Simulation summary

formula, case, method, remark, pKa value at 25 °C
[Ba(NO3)(H2O)8]⁺(aq) = [Ba(NO3)(OH)(H2O)7](aq) + H⁺(aq), "ligand, in any protonation state: nitrate", PBE0-D3(BJ)/SMD//B3LYP-D4 with 12 explicit outer waters, the same calculation in ωB97M-V/SMD missed its lab check; the method's mean absolute error on like measurements is 2.2 log units, 16.3